When BaCa2LaAg4 (R-3m) is calculated with r2SCAN+D3(BJ), the DOS within ~0.4 eV of E_F is 0.667 states/eV per atom.

When Ti6Ga2Se (Fm-3m) is calculated with r²SCAN, the calculated band gap is 0.21 eV.

We ran r²SCAN on Ta substituting for Nb in TiNb2Sn (P42/mmc) (1 in 16) and found that its lattice parameter along the a axis is 5.244 angstrom, its unit-cell edge length c is 5.351 angstrom, its average distance from the dopant site to its 14 nearest neighbors is 3.066 angstrom and its relative change in volume per atom is -0.052 %.

When Ag2TlAsS4(100) surface (I222) (slab thickness = 10.0 Å) is calculated with WC (remark: doubtful: the cells may differ in a second way, such as a distortion that only some of them made, so their differences needn't come from the stated change), the ionisation energy is 5.15 eV.

When WRu5Al4 (P4/mmm) is calculated with r²SCAN, the lattice parameter along the a axis is 3.002 angstrom and the unit-cell edge length c is 15.10 angstrom.

When Zn_Fe in D019 Fe3Sn (substituted fraction x = 1/18) is calculated with HSE06, the DOS within ~0.4 eV of E_F is 0.303 states/eV per atom, the spin polarisation in the vicinity of the Fermi level is -26.88 %, the cell spin magnetic moment is 50.12 μ_B and the largest atomic spin magnetic moment is 3.150 μ_B.

When Hf2Zr2NbN5(010) surface (Imm2) (slab thickness = 4.5 Å) is calculated with HSE06, the calculated band gap is 0.00 eV.

When Hf2Nb2Zn(110) surface (I4/mmm) (slab thickness = 7.0 Å) is calculated with HSE06, the calculated band gap is 0.00 eV.